Calculated properties

SevenNet-0 (machine-learned potential) predicts that Ba3ZnN2O (P4/mmm) (remark: without LO-TO splitting) has a highest-frequency Γ mode without LO–TO splitting of 589 cm^-1.